formula  space group  case  functional  lowest zone-center optical phonon frequency (negative if imaginary) [cm^-1]
Mg$_2$LiIr$_3$In$_2$  P$\bar{4}$m2  -  MACE-MPA-0 (machine-learned potential)  61.72
PbFCl-type ZrOS  -  [110] axis strained uniaxially by +3%  DFT (PBEsol)  162.5
zincblende ZnS  F$\bar{4}$3m  [110]–[001] shear strain: +3%  WC  285.4
Al$_2$O$_3$  R3m  -0.75% (0001) biaxial strain  DFT (PBEsol)  226.1
Heusler MnRh$_2$Ge  -  -  AM05  165.2
InGa$_5$As$_6$  P3m1  [0001] axis strained uniaxially by -3%  r2SCAN meta-GGA  34.28
ordered Zr$_{0.25}$Hf$_{0.75}$O$_2$  P2/m  -  SevenNet-0 (machine-learned potential)  72.24
wurtzite SiGe  P63mc  -2.4% biaxial strain in the (11-20) plane  GFN1-xTB (tight binding)  55.27